First-principles data

DFT (PBEsol) predicts that BaPbZr2O6 [Pmm2] (-0.8% uniaxial strain along [001]) has a longest distance from Zr to its first shell of neighbours of 2.162 Å and a mean transverse strain of 0.213 %.